First-principles data

According to r2SCAN, a (103)-oriented surface of tetragonal Pd₃Pb₃Bi₄ (P4/m) has a surface energy σ of 0.50 J/m².
According to r2SCAN+rVV10, Ta5S2 (I4/mmm) has a net magnetization of 0.00 μ_B/atom.
At the the study of doping limits (r2SCAN+rVV10, against HSE06's band edges) level, KLi2Sb (Fm-3m) shows a lowest Fermi level attainable by p-type doping, referenced to the VBM of -0.64 eV and an n-type doping limit below the conduction band minimum of 1.40 eV.
According to r2SCAN, tetragonal La₂EuO₂ (I4/mmm) has a V/N of 30.8 Å³/atom.
According to r2SCAN, a (120)-oriented surface of orthorhombic Ni₄GaGe (Pmn2₁) (ISPIN = 1) has a surface energy σ of 1.66 J/m².
At the LDA level, CuNi3Te8 (P-3m1) shows a G-modulus of 34 GPa and an elastic modulus (E) of 88 GPa.
At the r2SCAN level, a (0001)-oriented surface of rhombohedral SrPb₂V₂O₈ (R3̄m) shows a surface energy σ of 0.39 J/m².
At the r2SCAN+rVV10 level, the (21-30) surface of KXe34F (P-6m2) shows a surface energy σ of 0.06 J/m².
According to RPBE, the (001) surface of ZrTaN (P4/nmm) has a RPBE adsorption energy of O of -0.06 eV.
According to r2SCAN, YPd2In (I4/mmm) has an incompressibility of 112 GPa.
According to r2SCAN+rVV10, hexagonal RbScTe₂ (P6₃/mmc) has an incompressibility of 34 GPa.
At the OFR2 level, alpha′-FeCo shows a net magnetization of 2.30 μ_B/atom. As measured, it has a saturation moment per atom of 2.5 μB (0 K).